DFT results

| Compound | Symmetry | Functional | Surface energy per unit area [J/m^2] |
|---|---|---|---|
| As2 Ba3 Cd2 O5 Sc2(103) surface | I4/mmm | r²SCAN | 0.80 |